Simulation summary

Compound & Symmetry & Method & Result \\
\hline
B1 Li2 Pt2 & No. 127 & PBEsol & crystallographic density D$_x$ 10.25 g/cc; DOS(E$_F$) 0.18 per eV per atom \\
K2 Lu1 Sb1 Se4 & No. 10 & r2SCAN+rVV10 & crystallographic density D$_x$ 5.10 g/cc; signed distance to the hull of all other phases (positive above) 11 meV atom⁻¹; atomization energy per atom 3.90 eV per atom \\